With PET-OMAD-S (machine-learned potential), we obtain for AgNaS4SnZn [No. 82] ((100)-plane biaxial strain: +3%) a V/N of 23.5 Å³ per atom.